Computed values

compound & symmetry & system & functional & remark & result \\
\hline
Hg$_2$Ge$_2$AsP$_3$ & C2 & temperature: 300, mass of: Hg, mass: 112.4 & Boltzmann equation in r²SCAN, with Hg's mass set to 112.4 & without scattering by electrons & b-axis lattice thermal conductivity at 300 K (BTE, r2SCAN) with the atomic mass of one element changed 2.82 W/(m K); phonon thermal conductivity in the c direction at 300 K from the BTE with r2SCAN force constants and one element assigned a different mass 3.11 W/(m K) \\
PbCu2CdSeS3 & Cm & temperature: 300, mass of: Pb, mass: 118.7 & Boltzmann equation in r²SCAN, with Pb's mass set to 118.7 & without scattering by electrons; metallic, and in good metals electrons carry most of the heat; the lattice part leaves out scattering by electrons, so may be too high & b-axis lattice thermal conductivity at 300 K (BTE, r2SCAN) with the atomic mass of one element changed 4.82 W/(m K); phonon thermal conductivity in the c direction at 300 K from the BTE with r2SCAN force constants and one element assigned a different mass 4.19 W/(m K) \\
calcium silver cobalt nitride Ca$_2$AgCoN$_2$ & Pmmm & temperature: 300, mass of: Ag, mass: 63.5 & Boltzmann equation in r²SCAN, with Ag's mass set to 63.5 & without scattering by spins & b-axis lattice thermal conductivity at 300 K (BTE, r2SCAN) with the atomic mass of one element changed 5.10 W/(m K); phonon thermal conductivity in the c direction at 300 K from the BTE with r2SCAN force constants and one element assigned a different mass 2.22 W/(m K) \\
Cu$_2$GeTe$_2$Se & Cmc2$_1$ & temperature: 300, mass of: Ge, mass: 28.1 & Boltzmann equation in r²SCAN, with Ge's mass set to 28.1 & without scattering by electrons & b-axis lattice thermal conductivity at 300 K (BTE, r2SCAN) with the atomic mass of one element changed 4.58 W/(m K); phonon thermal conductivity in the c direction at 300 K from the BTE with r2SCAN force constants and one element assigned a different mass 4.44 W/(m K) \\
Er$_2$SiBr$_2$ & P-3m1 & temperature: 300, mass of: Si, mass: 72.6 & Boltzmann equation in r²SCAN+rVV10, with Si's mass set to 72.6 & without scattering by electrons & b-axis lattice thermal conductivity at 300 K (BTE, r2SCAN) with the atomic mass of one element changed 8.15 W/(m K); phonon thermal conductivity in the c direction at 300 K from the BTE with r2SCAN force constants and one element assigned a different mass 0.82 W/(m K) \\
LiCoSbO$_4$ & Imma & temperature: 300, mass of: Sb, mass: 58.9 & Boltzmann equation in r²SCAN, with Sb's mass set to 58.9 & without scattering by spins & b-axis lattice thermal conductivity at 300 K (BTE, r2SCAN) with the atomic mass of one element changed 14.24 W/(m K); phonon thermal conductivity in the c direction at 300 K from the BTE with r2SCAN force constants and one element assigned a different mass 9.70 W/(m K) \\
mercury cadmium telluride Hg$_3$CdTe$_4$ & P-43m & temperature: 300, mass of: Cd, mass: 200.6 & Boltzmann equation in r²SCAN, with Cd's mass set to 200.6 & without scattering by electrons & b-axis lattice thermal conductivity at 300 K (BTE, r2SCAN) with the atomic mass of one element changed 0.91 W/(m K); phonon thermal conductivity in the c direction at 300 K from the BTE with r2SCAN force constants and one element assigned a different mass 0.91 W/(m K) \\
lithium scandium vanadium oxide LiScVO$_4$ & Imma & temperature: 300, mass of: Li, mass: 60.0 & Boltzmann equation in r²SCAN, with Li's mass set to 60 & without scattering by spins & b-axis lattice thermal conductivity at 300 K (BTE, r2SCAN) with the atomic mass of one element changed 4.48 W/(m K); phonon thermal conductivity in the c direction at 300 K from the BTE with r2SCAN force constants and one element assigned a different mass 5.04 W/(m K) \\
magnesium vanadium oxide Mg$_2$VO$_3$ & P-3m1 & temperature: 300, mass of: V, mass: 24.3 & Boltzmann equation in r²SCAN, with V's mass set to 24.3 & without scattering by spins & b-axis lattice thermal conductivity at 300 K (BTE, r2SCAN) with the atomic mass of one element changed 41.57 W/(m K); phonon thermal conductivity in the c direction at 300 K from the BTE with r2SCAN force constants and one element assigned a different mass 43.21 W/(m K) \\
Cu$_6$CdFe$_2$Sn$_3$S$_{12}$ & I-4 & temperature: 300, mass of: Cd, mass: 65.4 & Boltzmann equation in r²SCAN, with Cd's mass set to 65.4 & without scattering by spins & b-axis lattice thermal conductivity at 300 K (BTE, r2SCAN) with the atomic mass of one element changed 6.43 W/(m K); phonon thermal conductivity in the c direction at 300 K from the BTE with r2SCAN force constants and one element assigned a different mass 5.36 W/(m K) \\
Li$_2$EuGeS$_4$ & I-42m & temperature: 300, mass of: Eu, mass: 61.7 & Boltzmann equation in r²SCAN, with Eu's mass set to 61.7 & without scattering by spins & b-axis lattice thermal conductivity at 300 K (BTE, r2SCAN) with the atomic mass of one element changed 4.02 W/(m K); phonon thermal conductivity in the c direction at 300 K from the BTE with r2SCAN force constants and one element assigned a different mass 3.12 W/(m K) \\
hafnium molybdenum antimonide HfMoSb$_4$ & Cm & temperature: 300, mass of: Hf, mass: 96.0 & Boltzmann equation in r²SCAN, with Hf's mass set to 96 & without scattering by electrons & b-axis lattice thermal conductivity at 300 K (BTE, r2SCAN) with the atomic mass of one element changed 7.02 W/(m K); phonon thermal conductivity in the c direction at 300 K from the BTE with r2SCAN force constants and one element assigned a different mass 7.67 W/(m K) \\
In$_5$SnAs$_3$Te & P1 & temperature: 300, mass of: As, mass: 121.8 & Boltzmann equation in r²SCAN+rVV10, with As's mass set to 121.8 & without scattering by electrons & b-axis lattice thermal conductivity at 300 K (BTE, r2SCAN) with the atomic mass of one element changed 6.28 W/(m K); phonon thermal conductivity in the c direction at 300 K from the BTE with r2SCAN force constants and one element assigned a different mass 6.44 W/(m K) \\
defect chalcopyrite manganese thiogallate & - & temperature: 300, mass of: Mn, mass: 200.6 & Boltzmann equation in r²SCAN, with Mn's mass set to 200.6 & without scattering by spins & b-axis lattice thermal conductivity at 300 K (BTE, r2SCAN) with the atomic mass of one element changed 8.07 W/(m K); phonon thermal conductivity in the c direction at 300 K from the BTE with r2SCAN force constants and one element assigned a different mass 8.10 W/(m K) \\
europium iridium indium germanide EuIr$_4$In$_2$Ge$_4$ & I-42m & temperature: 300, mass of: Eu, mass: 24.0 & Boltzmann equation in r²SCAN, with Eu's mass set to 24 & without scattering by electrons or spins & b-axis lattice thermal conductivity at 300 K (BTE, r2SCAN) with the atomic mass of one element changed 3.78 W/(m K); phonon thermal conductivity in the c direction at 300 K from the BTE with r2SCAN force constants and one element assigned a different mass 4.60 W/(m K) \\
Y$_2$SiSe & I4$_1$/amd & temperature: 300, mass of: Se, mass: 32.0 & Boltzmann equation in r²SCAN, with Se's mass set to 32 & without scattering by electrons; metallic, and in good metals electrons carry most of the heat; the lattice part leaves out scattering by electrons, so may be too high & b-axis lattice thermal conductivity at 300 K (BTE, r2SCAN) with the atomic mass of one element changed 20.68 W/(m K); phonon thermal conductivity in the c direction at 300 K from the BTE with r2SCAN force constants and one element assigned a different mass 13.18 W/(m K) \\
Si$_2$Se & Cmcm & temperature: 300, mass of: Se, mass: 28.0 & Boltzmann equation in r²SCAN+rVV10, with Se's mass set to 28 & without scattering by electrons & b-axis lattice thermal conductivity at 300 K (BTE, r2SCAN) with the atomic mass of one element changed 2.91 W/(m K); phonon thermal conductivity in the c direction at 300 K from the BTE with r2SCAN force constants and one element assigned a different mass 46.88 W/(m K) \\
Y3GaTe2 & C2/m & temperature: 300, grain: 20, mass of: Y, mass: 18.0 & Boltzmann equation in r²SCAN, with Y's mass set to 18 & without scattering by electrons; metallic, and in good metals electrons carry most of the heat; the lattice part leaves out scattering by electrons, so may be too high & b-axis lattice thermal conductivity at 300 K (BTE, r2SCAN) with the atomic mass of one element changed 10.17 W/(m K); phonon thermal conductivity in the c direction at 300 K from the BTE with r2SCAN force constants and one element assigned a different mass 11.42 W/(m K); direction-averaged κ$_L$ (20 nm grains, 300 K, r²SCAN phonon BTE, one element's mass changed) 2.84 W/(m K) \\
HgInAsSe & R3m & temperature: 300, mass of: Hg, mass: 114.8 & Boltzmann equation in r²SCAN, with Hg's mass set to 114.8 & without scattering by electrons & b-axis lattice thermal conductivity at 300 K (BTE, r2SCAN) with the atomic mass of one element changed 2.12 W/(m K); phonon thermal conductivity in the c direction at 300 K from the BTE with r2SCAN force constants and one element assigned a different mass 1.71 W/(m K) \\
perovskite yttrium chromite & - & temperature: 300, grain: 20, mass of: O, mass: 71.0 & Boltzmann equation in r²SCAN, with O's mass set to 71 & without scattering by spins & b-axis lattice thermal conductivity at 300 K (BTE, r2SCAN) with the atomic mass of one element changed 6.79 W/(m K); phonon thermal conductivity in the c direction at 300 K from the BTE with r2SCAN force constants and one element assigned a different mass 6.87 W/(m K); direction-averaged κ$_L$ (20 nm grains, 300 K, r²SCAN phonon BTE, one element's mass changed) 3.60 W/(m K) \\
gadolinium gallium oxide Gd$_3$GaO$_6$ & R-3 & temperature: 300, mass of: Ga, mass: 114.8 & Boltzmann equation in r²SCAN, with Ga's mass set to 114.8 & without scattering by spins & b-axis lattice thermal conductivity at 300 K (BTE, r2SCAN) with the atomic mass of one element changed 6.32 W/(m K); phonon thermal conductivity in the c direction at 300 K from the BTE with r2SCAN force constants and one element assigned a different mass 5.40 W/(m K) \\
lanthanum gadolinium oxide La$_3$GdO & Pm-3m & temperature: 300, mass of: O, mass: 64.0 & Boltzmann equation in r²SCAN, with O's mass set to 64 & without scattering by electrons or spins; metallic, and in good metals electrons carry most of the heat; the lattice part leaves out scattering by electrons, so may be too high & b-axis lattice thermal conductivity at 300 K (BTE, r2SCAN) with the atomic mass of one element changed 4.90 W/(m K); phonon thermal conductivity in the c direction at 300 K from the BTE with r2SCAN force constants and one element assigned a different mass 4.90 W/(m K) \\
europium gadolinium sulfide EuGd$_3$S$_4$ & Pmmm & temperature: 300, mass of: S, mass: 128.0 & Boltzmann equation in r²SCAN, with S's mass set to 128 & without scattering by electrons or spins; metallic, and in good metals electrons carry most of the heat; the lattice part leaves out scattering by electrons, so may be too high & b-axis lattice thermal conductivity at 300 K (BTE, r2SCAN) with the atomic mass of one element changed 22.66 W/(m K); phonon thermal conductivity in the c direction at 300 K from the BTE with r2SCAN force constants and one element assigned a different mass 18.79 W/(m K) \\
CaAs$_2$P & P-1 & temperature: 300, mass of: P, mass: 74.9 & Boltzmann equation in r²SCAN+rVV10, with P's mass set to 74.9 & without scattering by electrons & b-axis lattice thermal conductivity at 300 K (BTE, r2SCAN) with the atomic mass of one element changed 3.25 W/(m K); phonon thermal conductivity in the c direction at 300 K from the BTE with r2SCAN force constants and one element assigned a different mass 4.36 W/(m K) \\